Calculated properties

Within HSE, the (10-10) surface of In2Sn7 (P-31m) (14.8 Å film) (remark: doubtful: it includes the strain energy of another functional's geometry) is found to have a surface energy γ of 0.38 J m-2. A neutral Ca interstitial (Ca_i) in monoclinic In8Mg3Ca3 (C2/m, No. 12) (supercell of 28 atoms) was studied in HLE17, where its electronic DOS in a window of about ±0.4 eV centered on the Fermi energy equals 0.420 states/eV per atom. Within MACE-MPA-0 (machine-learned potential), an Ag dopant on a Cu site (Ag_Cu) in monoclinic CuRb2Cl2Br2 (P21/c, No. 14) (1 out of 4) is found to have a substitution energy of 0.21 eV. tetragonal Cu4Ni4Pt (I4/mmm, No. 139) was studied in LDA (remark: doubtful: it includes the strain energy of another functional's geometry), where its heat of formation equals 0.01 eV per atom. Within HISS+SOC, the (110) surface of TiRhCuSn (F-43m) (8.8 Å film) (remark: doubtful) is found to have a vacuum work function of 4.50 eV. Within GGA-PBEsol, Y2Au2SiGe (Cm) is found to have a K0 of 105 GPa. The (100) surface of FeCo4Ni8 (C2/m) (11.6 Å film) was studied in HISS (remark: doubtful: the run may have ended in a false, metastable or unconverged electronic or spin state), where its vacuum work function equals 3.88 eV. tetragonal Bi4Y5S (I4/m, No. 87) was studied in PET-OMat-S (machine-learned potential), where its elastic tensor component C44 equals 20.01 GPa, its ν_VRH equals 0.267, its polycrystalline longitudinal elastic wave velocity vl equals 3.659 km/s, its transverse wave speed cT in a polycrystalline solid equals 2.062 km/s and its Debye temperature (elastic) equals 220.6 K. Within r²SCAN, a Ni dopant on a Cu site (Ni_Cu) in NiAs-type CuSn (1 out of 16) is found to have an a-axis length of 4.118 Å, a lattice parameter c of 5.038 Å, an avg. dopant–NN distance (8 neighbors) of 2.605 Å and a per-atom volume change ΔV/V0 of -0.686 %. Within HSE, In substituting for Hg in Cd3HgS3Se (Cm) (1 in 4) (remark: doubtful: it includes the strain energy of another functional's geometry) is found to have a substitution energy of -0.08 eV. tetragonal Ni4YbP2 (P42/mnm, No. 136) was studied in r²SCAN-L (remark: doubtful: it includes the strain energy of another functional's geometry), where its heat of formation equals -0.78 eV per atom. Within GGA-PBEsol, SrAlO3 (Pm-3m) is found to have a volume of 10.9 Å^3/atom. Within mTASK, tetragonal thulium vanadate (TmVO4) (I41/amd, No. 141) is found to have a magnetic moment per atom of 0.33 μB per atom. monoclinic GaAgP2S6 (C2, No. 5) was studied in HSE06+D3, where its average S nearest-neighbor distance equals 2.022 Å. Within HSE, Cl substituting for S (next to 1 Cu, 2 Sc and 1 Sn) in ScCuSnS3 (Cmc21) (8.33% Cl) is found to have a calculated largest spacing between adjacent energy levels near the Fermi level of 1.470 eV and a calculated occupied-unoccupied gap of 0.000 eV. orthorhombic Sr3SSe2(010) surface (Immm, No. 71) (12.3 Å thick film) was studied in WC, where its surface energy γ equals 0.45 J m-2. Within HSE, a Cd dopant on an Ag site (Cd_Ag) (site 1 of 2) in tetragonal HgAg2GeTe4 (I-4, No. 82) (1 out of 8) is found to have a calculated largest spacing between adjacent energy levels near the Fermi level of 0.342 eV and a calculated occupied-unoccupied gap of 0.000 eV. Within LDA, rhombohedral Ag2CaLi2P2(10-11) surface (R-3m, No. 166) (10.9 Å thick film) is found to have an E_vac − E_VBM of 3.89 eV. Within WC, tetragonal CdSiSb2(110) surface (I-42d, No. 122) (4.5 Å thick film) (remark: doubtful: it includes the strain energy of another functional's geometry) is found to have a surface energy γ of 0.48 J m-2. A Sn dopant on a Lu site (Sn_Lu) in monoclinic fergusonite lutetium niobate (1 out of 4) was studied in r²SCAN, where its a-axis length equals 6.958 Å, its b equals 10.86 Å, its lattice parameter c equals 5.031 Å, its avg. dopant–NN distance (8 neighbors) equals 2.319 Å and its per-atom volume change ΔV/V0 equals -0.078 %. A Cl dopant on an O site (Cl_O) (4-fold site) in M-type gadolinium tantalate (1 out of 16) was studied in r²SCAN, where its total magnetization of the cell equals 28.97 μ_B and its maximum local spin moment equals 6.771 μ_B. Within GGA-PBEsol, a Ru dopant on a Hf site (Ru_Hf) in monoclinic hafnium triselenide (HfSe3) (P21/m, No. 11) (1 out of 8) is found to have a calculated largest spacing between adjacent energy levels near the Fermi level of 0.212 eV and a calculated occupied-unoccupied gap of 0.212 eV. Experimentally, undoped HfSe3 (ZrSe3 type, P21/m) has an optical gap of 1.02 eV (diffuse reflectance spectroscopy). Within r²SCAN, Ag substituting for Pt in CoPt4 (C2/m) (1 in 24) is found to have an electronic DOS in a window of about ±0.4 eV centered on the Fermi energy of 0.937 states/eV per atom, a spin polarization P close to the Fermi level of -28.57 %, a total magnetization of the cell of 20.97 μ_B and a maximum local spin moment of 2.260 μ_B. Within vdW-DF2, rhombohedral Co3Rh2Ru2(11-20) surface (R3m, No. 160) (3.9 Å thick film) (remark: doubtful: it includes the strain energy of another functional's geometry) is found to have a surface energy γ of 1.81 J m-2.